pristine NiAl (110) facet, surface Ni atom (bonded to 6 Al and 4 Ni, and to O of the adsorbate; 0.2 Å below the adsorbate-free surface's top heavy atom; one of 2 alike) beside reacted O2 (split into 2 × O (on Al and Ni)), θ = 1.08 nm⁻²
functional: r²SCAN+rVV10
remark: other products may be lower
minimum bond distance r_min(Ni–Al): 2.37 Å
longest Ni–Al bond length: 2.65 Å
shortest Ni-Ni bond distance: 2.63 Å
largest bond length d(Ni–Ni): 2.95 Å
bond length between surface Ni and adsorbate O: 1.96 Å